Calculated properties

With DFT (r2SCAN), we obtain for La on Si(001) an interfacial energy σ of -1.81 J/m².
With DFT (r2SCAN), we obtain for the Lu/In2AsP(001) interface an interfacial energy σ of -2.71 J/m².
With DFT (r2SCAN), we obtain for Sn on Ge(110) an interfacial energy σ of 0.453 J/m².
With DFT (r2SCAN), we obtain for the TiSi/InP(001) interface an interfacial energy σ of 0.551 J/m².
With DFT (r2SCAN), we obtain for the Hf/AlSb(001) interface an interfacial energy σ of 0.308 J/m².
Calculations on the Sb/BeTe(001) interface with DFT (r2SCAN) yield an interfacial energy σ of 0.706 J/m².
Calculations on the Er3Si5/Si(111) interface with DFT (r2SCAN) yield an interfacial energy σ of 0.359 J/m².
Calculations on the Li/GaSb(001) interface with DFT (r2SCAN) yield an interfacial energy σ of -2.93 J/m².
Calculations on the Hf/ZnSe(001) interface with DFT (r2SCAN) yield an interfacial energy σ of -0.489 J/m².
Calculations on the Ir/Si(111) interface with DFT (r2SCAN) yield an interfacial energy σ of -2.45 J/m².
Calculations on the W/Si(001) interface with DFT (r2SCAN) yield an interfacial energy σ of 1.58 J/m².
Calculations on Ag on GaAs(110) with DFT (r2SCAN) yield an interfacial energy σ of 0.904 J/m².